Simulation summary

tetragonal Ti-Ir-Au compound Ti4IrAu in P4/mmm, #123
functional: hybrid DFT (HSE06)
elastic stiffness coefficient c33: 201.5 GPa
elastic stiffness coefficient c44: 121.3 GPa
Poisson's ratio from the Hill-averaged bulk and shear moduli: 0.280
isotropic aggregate VP: 5.393 km s⁻¹
polycrystalline transverse sound velocity: 2.980 km s⁻¹
Debye temperature (elastic): 391.8 K

tetragonal manganese indium gallium telluride (MnInGaTe4) in I-4, #82
functional: DFT (r2SCAN)
remark: not the ground state
elastic stiffness coefficient c33: 42.00 GPa
elastic stiffness coefficient c44: 20.81 GPa
largest on-site spin moment: 4.517 μB
Poisson's ratio from the Hill-averaged bulk and shear moduli: 0.266
isotropic aggregate VP: 3.057 km s⁻¹
polycrystalline transverse sound velocity: 1.726 km s⁻¹

tetragonal Ta-Nb-Ir compound TaNb5Ir2 in I4/mmm, #139
functional: DFT (r2SCAN)
elastic stiffness coefficient c33: 333.1 GPa
elastic stiffness coefficient c44: 66.87 GPa
Poisson's ratio from the Hill-averaged bulk and shear moduli: 0.420
isotropic aggregate VP: 4.673 km s⁻¹
polycrystalline transverse sound velocity: 1.732 km s⁻¹
Debye temperature (elastic): 227.4 K

tetragonal lanthanum zinc oxide (La2ZnO2) in I4/mmm, #139
functional: DFT-PBEsol
elastic stiffness coefficient c33: 74.98 GPa
elastic stiffness coefficient c44: 9.40 GPa
direction-averaged Drude plasma frequency: 3.357 eV
bare in-plane plasma frequency ωp,ab: 3.868 eV
c-axis unscreened plasma energy: 1.968 eV
product of resistivity and electron mean free path, averaged over directions: 18.43 10⁻¹⁶ Ω m²

BeSe in P63/mmc
functional: DFT-PBEsol
elastic stiffness coefficient c33: 196.2 GPa
elastic stiffness coefficient c44: 15.01 GPa
Poisson's ratio from the Hill-averaged bulk and shear moduli: 0.353
isotropic aggregate VP: 5.209 km s⁻¹
polycrystalline transverse sound velocity: 2.484 km s⁻¹
Debye temperature (elastic): 341.7 K

tetragonal Mo-Rh-Pt compound Mo3Rh2Pt in P4/mmm, #123
functional: DFT-PBEsol
elastic stiffness coefficient c33: 495.0 GPa
elastic stiffness coefficient c44: 200.9 GPa
direction-averaged Drude plasma frequency: 6.251 eV
bare in-plane plasma frequency ωp,ab: 6.729 eV
product of resistivity and electron mean free path, averaged over directions: 8.983 10⁻¹⁶ Ω m²
ab-plane ρ × λ: 7.614 10⁻¹⁶ Ω m²

trigonal cobalt cadmium germanide (Co2CdGe2) in P-3m1, #164
functional: DFT-PBEsol
elastic stiffness coefficient c33: 334.1 GPa
elastic stiffness coefficient c44: 31.92 GPa
Poisson's ratio from the Hill-averaged bulk and shear moduli: 0.368
isotropic aggregate VP: 4.619 km s⁻¹
polycrystalline transverse sound velocity: 2.111 km s⁻¹
Debye temperature (elastic): 289.5 K

trigonal Sr-Ca-Cd-Sn compound SrCaCd2Sn2 in P3m1, #156
functional: DFT (r2SCAN)
elastic stiffness coefficient c33: 59.26 GPa
elastic stiffness coefficient c44: 37.74 GPa
Poisson's ratio from the Hill-averaged bulk and shear moduli: 0.211
isotropic aggregate VP: 3.841 km s⁻¹
polycrystalline transverse sound velocity: 2.324 km s⁻¹
Debye temperature (elastic): 252.2 K

hexagonal Y-Pd-Al compound YPd2Al3 in P6/mmm, #191
functional: DFT-PBEsol
elastic stiffness coefficient c33: 257.7 GPa
elastic stiffness coefficient c44: 71.79 GPa
Poisson's ratio from the Hill-averaged bulk and shear moduli: 0.262
isotropic aggregate VP: 5.939 km s⁻¹
polycrystalline transverse sound velocity: 3.374 km s⁻¹
Debye temperature (elastic): 432.7 K

tetragonal Ti-Nb-Rh compound TiNb2Rh3 in P4/mmm, #123
functional: DFT-PBEsol
elastic stiffness coefficient c33: 358.7 GPa
elastic stiffness coefficient c44: 97.19 GPa
Poisson's ratio from the Hill-averaged bulk and shear moduli: 0.344
isotropic aggregate VP: 5.854 km s⁻¹
polycrystalline transverse sound velocity: 2.854 km s⁻¹
Debye temperature (elastic): 386.9 K

tetragonal Ti2Nb2GeSi in P4mm, #99
functional: hybrid DFT (HSE06)
elastic stiffness coefficient c33: 355.4 GPa
elastic stiffness coefficient c44: 70.50 GPa
Poisson's ratio from the Hill-averaged bulk and shear moduli: 0.313
isotropic aggregate VP: 6.432 km s⁻¹
polycrystalline transverse sound velocity: 3.354 km s⁻¹
Debye temperature (elastic): 444.7 K

tetragonal Ru-Cu-Al compound Ru3CuAl4 in P4/mmm, #123
functional: DFT-PBEsol
elastic stiffness coefficient c33: 297.9 GPa
elastic stiffness coefficient c44: 117.7 GPa
Poisson's ratio from the Hill-averaged bulk and shear moduli: 0.271
isotropic aggregate VP: 6.675 km s⁻¹
polycrystalline transverse sound velocity: 3.740 km s⁻¹
Debye temperature (elastic): 525.9 K

trigonal rubidium mercury scandium fluoride (RbHgScF6) in P312, #149
functional: DFT-PBEsol
elastic stiffness coefficient c33: 21.96 GPa
elastic stiffness coefficient c44: 10.14 GPa
Poisson's ratio from the Hill-averaged bulk and shear moduli: 0.341
isotropic aggregate VP: 2.993 km s⁻¹
polycrystalline transverse sound velocity: 1.471 km s⁻¹
Debye temperature (elastic): 183.7 K

rhombohedral Ti-Zr-Cr-Mo compound TiZrCrMo3 in R3m, #160
functional: DFT-PBEsol
elastic stiffness coefficient c33: 276.3 GPa
elastic stiffness coefficient c44: 54.68 GPa
Poisson's ratio from the Hill-averaged bulk and shear moduli: 0.362
isotropic aggregate VP: 5.919 km s⁻¹
polycrystalline transverse sound velocity: 2.749 km s⁻¹
Debye temperature (elastic): 363.4 K

CaFe2SiP in I4mm
functional: DFT-PBEsol
elastic stiffness coefficient c33: 162.2 GPa
elastic stiffness coefficient c44: 93.44 GPa
Poisson's ratio from the Hill-averaged bulk and shear moduli: 0.205
isotropic aggregate VP: 6.977 km s⁻¹
polycrystalline transverse sound velocity: 4.249 km s⁻¹
Debye temperature (elastic): 576.8 K

tetragonal yttrium nickel mercury silicide (YNiHgSi2) in I-4m2, #119
functional: hybrid DFT (HSE06)
elastic stiffness coefficient c33: 214.5 GPa
elastic stiffness coefficient c44: 68.93 GPa
Poisson's ratio from the Hill-averaged bulk and shear moduli: 0.290
isotropic aggregate VP: 4.989 km s⁻¹
polycrystalline transverse sound velocity: 2.711 km s⁻¹
Debye temperature (elastic): 348.6 K

hexagonal zinc molybdenum nitride (ZnMoN2) in P6_3/mmc, #194
functional: DFT-PBEsol
elastic stiffness coefficient c33: 481.5 GPa
elastic stiffness coefficient c44: 61.27 GPa
Poisson's ratio from the Hill-averaged bulk and shear moduli: 0.319
isotropic aggregate VP: 7.258 km s⁻¹
polycrystalline transverse sound velocity: 3.744 km s⁻¹
Debye temperature (elastic): 586.4 K

tetragonal Nb-Ag compound NbAg4 in I4/m, #87
functional: DFT-PBEsol
elastic stiffness coefficient c33: 174.3 GPa
elastic stiffness coefficient c44: 56.02 GPa
Poisson's ratio from the Hill-averaged bulk and shear moduli: 0.379
isotropic aggregate VP: 4.302 km s⁻¹
polycrystalline transverse sound velocity: 1.901 km s⁻¹
Debye temperature (elastic): 249.8 K

tetragonal Zr-Ni-In compound Zr2NiIn in P4/mmm, #123
functional: HISS
elastic stiffness coefficient c33: 176.1 GPa
elastic stiffness coefficient c44: 23.14 GPa
Poisson's ratio from the Hill-averaged bulk and shear moduli: 0.407
isotropic aggregate VP: 4.443 km s⁻¹
polycrystalline transverse sound velocity: 1.757 km s⁻¹
Debye temperature (elastic): 222.6 K

hexagonal Ti-Ga-Pb compound Ti4GaPb in P-6m2, #187
functional: DFT-PBEsol
elastic stiffness coefficient c33: 238.0 GPa
elastic stiffness coefficient c44: 55.86 GPa
Poisson's ratio from the Hill-averaged bulk and shear moduli: 0.292
isotropic aggregate VP: 5.166 km s⁻¹
polycrystalline transverse sound velocity: 2.801 km s⁻¹
Debye temperature (elastic): 361.1 K

tetragonal titanium tungsten carbide (Ti4WC4) in I4/m, #87
functional: DFT-PBEsol
elastic stiffness coefficient c33: 444.4 GPa
elastic stiffness coefficient c44: 124.2 GPa
Poisson's ratio from the Hill-averaged bulk and shear moduli: 0.233
isotropic aggregate VP: 7.953 km s⁻¹
polycrystalline transverse sound velocity: 4.695 km s⁻¹
Debye temperature (elastic): 698.4 K

hexagonal tantalum niobium nitride (TaNbN2) in P-62m, #189
functional: DFT-PBEsol
elastic stiffness coefficient c33: 836.6 GPa
elastic stiffness coefficient c44: 245.1 GPa
Poisson's ratio from the Hill-averaged bulk and shear moduli: 0.218
isotropic aggregate VP: 7.580 km s⁻¹
polycrystalline transverse sound velocity: 4.554 km s⁻¹
Debye temperature (elastic): 681.7 K

tetragonal zirconium niobium gallium antimonide (ZrNbGa2Sb2) in P4mm, #99
functional: DFT-PBEsol
elastic stiffness coefficient c33: 172.0 GPa
elastic stiffness coefficient c44: 72.06 GPa
Poisson's ratio from the Hill-averaged bulk and shear moduli: 0.267
isotropic aggregate VP: 4.964 km s⁻¹
polycrystalline transverse sound velocity: 2.800 km s⁻¹
Debye temperature (elastic): 342.2 K

tetragonal Y-Zr-Bi compound YZrBi in P4/nmm, #129
functional: DFT-PBEsol
elastic stiffness coefficient c33: 153.6 GPa
elastic stiffness coefficient c44: 39.56 GPa
Poisson's ratio from the Hill-averaged bulk and shear moduli: 0.306

tetragonal lanthanum palladium gallium silicide (LaPdGa2Si) in I4mm, #107
functional: DFT-PBEsol
elastic stiffness coefficient c33: 148.1 GPa
elastic stiffness coefficient c44: 59.26 GPa
direction-averaged Drude plasma frequency: 4.038 eV
bare in-plane plasma frequency ωp,ab: 4.034 eV
c-axis unscreened plasma energy: 4.046 eV
product of resistivity and electron mean free path, averaged over directions: 19.82 10⁻¹⁶ Ω m²

tetragonal V-W-Pt compound V6WPt in I4/mmm, #139
functional: DFT-PBEsol
elastic stiffness coefficient c33: 386.5 GPa
elastic stiffness coefficient c44: 87.42 GPa
Poisson's ratio from the Hill-averaged bulk and shear moduli: 0.318
isotropic aggregate VP: 5.870 km s⁻¹
polycrystalline transverse sound velocity: 3.031 km s⁻¹
Debye temperature (elastic): 425.5 K

AgAu2Cu9 in P-3m1
functional: DFT-PBEsol
elastic stiffness coefficient c33: 270.5 GPa
elastic stiffness coefficient c44: 47.32 GPa
Poisson's ratio from the Hill-averaged bulk and shear moduli: 0.351
isotropic aggregate VP: 4.521 km s⁻¹
polycrystalline transverse sound velocity: 2.169 km s⁻¹
Debye temperature (elastic): 310.6 K

hexagonal potassium cadmium phosphide (KCdP) in P-6m2, #187
functional: DFT-PBEsol
elastic stiffness coefficient c33: 37.99 GPa
elastic stiffness coefficient c44: 10.67 GPa
Poisson's ratio from the Hill-averaged bulk and shear moduli: 0.255
isotropic aggregate VP: 4.021 km s⁻¹
polycrystalline transverse sound velocity: 2.307 km s⁻¹
Debye temperature (elastic): 252.4 K

tetragonal Ti-Nb-Cu-Al compound TiNbCuAl5 in P4/mmm, #123
functional: DFT-PBEsol
elastic stiffness coefficient c33: 212.8 GPa
elastic stiffness coefficient c44: 77.97 GPa
Poisson's ratio from the Hill-averaged bulk and shear moduli: 0.250
isotropic aggregate VP: 6.971 km s⁻¹
polycrystalline transverse sound velocity: 4.023 km s⁻¹
Debye temperature (elastic): 535.4 K

tetragonal magnesium vanadium germanide (MgVGe) in P4/nmm, #129
functional: DFT-PBEsol
elastic stiffness coefficient c33: 202.4 GPa
elastic stiffness coefficient c44: 54.74 GPa
direction-averaged Drude plasma frequency: 3.133 eV
bare in-plane plasma frequency ωp,ab: 3.758 eV
c-axis unscreened plasma energy: 1.101 eV
product of resistivity and electron mean free path, averaged over directions: 19.01 10⁻¹⁶ Ω m²

tetragonal lithium indium gallium telluride (Li2InGaTe4) in I-4, #82
functional: DFT-PBEsol
elastic stiffness coefficient c33: 39.99 GPa
elastic stiffness coefficient c44: 16.37 GPa
maximum zone-centre phonon frequency ω_max of the modelled cell: 334.3 cm-1
Poisson's ratio from the Hill-averaged bulk and shear moduli: 0.319
isotropic aggregate VP: 2.993 km s⁻¹
polycrystalline transverse sound velocity: 1.543 km s⁻¹

TaW5Rh2 in P-4m2
functional: DFT-PBEsol
elastic stiffness coefficient c33: 552.0 GPa
elastic stiffness coefficient c44: 83.39 GPa
Poisson's ratio from the Hill-averaged bulk and shear moduli: 0.318
isotropic aggregate VP: 5.147 km s⁻¹
polycrystalline transverse sound velocity: 2.658 km s⁻¹
Debye temperature (elastic): 355.6 K